First-principles data

Q: What does HSE12 give for Na2MgZrSe4 in P2/m (-0.5% biaxial strain in the (010) plane)?
A: The computed band-gap energy is 1.77 eV.

Task: estimate the DFT (LDA) result for InSiS₃ in P-31m, No. 162 ((0001) biaxial strain, ε∥ = +1%, ε⊥ = 0).
Answer: energy relative to the unstrained structure 2.113 meV/atom and average in-plane stress (tensile positive) 1.595 GPa

Q: What does DFT-r2SCAN give for RbBrF₂ in R-3m, No. 166?
A: The hole effective mass mh* harmonically averaged over directions is 2.844 m0.

Q: What does rev-vdW-DF2 give for Ca2AgAu in Amm2?
A: The DOS near EF (about ±0.2 eV) is 0.578 states/eV per atom and the mean Fermi velocity ⟨vF⟩ is 5.176 10⁵ m/s.

Task: estimate the r2SCAN+rVV10 result for HfV₂SiC₄ in P3m1, No. 156.
Answer: DOS near EF (about ±0.2 eV) 0.381 states/eV per atom

Q: What does DFT-r2SCAN give for Ba₂Sc₂P₂C in I4/mmm, No. 139?
A: The DOS near EF (about ±0.2 eV) is 0.079 states/eV per atom, the Hill-averaged shear modulus GH is 34.93 GPa, the isotropic Young's modulus in the Voigt–Reuss–Hill (VRH) scheme is 84.01 GPa, the elastic stiffness coefficient c11 is 155.0 GPa, the elastic stiffness coefficient c12 is 38.95 GPa and the elastic stiffness coefficient c13 is 11.88 GPa.

Q: What does DFT-HSE06 give for Ti₃Ru in Immm, No. 71 ((001) biaxial strain, ε = +2%)?
A: The average volume per atom is 16.0 Å^3/atom.

Task: estimate the DFT-PBEsol result for Sc₂MnNi₂Sn in P-3m1, No. 164 (in the Sc₂MnRu₂Sn lattice).
Answer: minimum optical phonon frequency ω_min at the Γ point (imaginary modes negative) 83.56 cm-1